Q: What does PBEsol give for trigonal Al5 In3 N7 P1 (No. 156)?
A: The near-Fermi-level density of states (DOS, window half-width ≈ 0.4 eV) is 0.151 states/eV per atom.

Task: estimate the r2SCAN+SOC result for Hf2MoPtSi2 (Pmc21).
Answer: near-Fermi-level density of states (DOS, window half-width ≈ 0.4 eV) 0.619 states/eV per atom

Task: estimate the BEEF-vdW result for trigonal diiron silicide (Fe2Si) (No. 164).
Answer: near-Fermi-level density of states (DOS, window half-width ≈ 0.4 eV) 0.621 states/eV per atom, spin polarization near EF 28.74 % and largest atomic spin magnetic moment 2.553 Bohr magnetons

Task: estimate the rev-vdW-DF2 result for triclinic Ba-Ag-Zn compound BaAg10Zn2 (No. 2).
Answer: near-Fermi-level density of states (DOS, window half-width ≈ 0.4 eV) 0.333 states/eV per atom

Q: What does LAK give for neutral interstitial Zr (Zr_i) in cubic Zr4As3 (zirconium arsenide) (No. 220) (28-atom cell)?
A: The near-Fermi-level density of states (DOS, window half-width ≈ 0.4 eV) is 0.530 states/eV per atom.

Task: estimate the optB88-vdW result for neutral antisite Sc on the Ba sublattice (Sc_Ba) (site 1 of 2) in trigonal Ba3Sc2BiO9 (barium scandium bismuth oxide) (No. 164) (30-atom cell).
Answer: near-Fermi-level density of states (DOS, window half-width ≈ 0.4 eV) 0.475 states/eV per atom

Q: What does PBEsol give for a neutral Ta monovacancy (V_Ta) in tetragonal Ta-Mn compound Ta2Mn (No. 139) (27-atom cell)?
A: The near-Fermi-level density of states (DOS, window half-width ≈ 0.4 eV) is 0.745 states/eV per atom.

Task: estimate the PBEsol result for neutral interstitial Ba (Ba_i) in tetragonal ordered BaMg0.5Zn1.5Ga2 (No. 115) (30-atom cell).
Answer: near-Fermi-level density of states (DOS, window half-width ≈ 0.4 eV) 0.436 states/eV per atom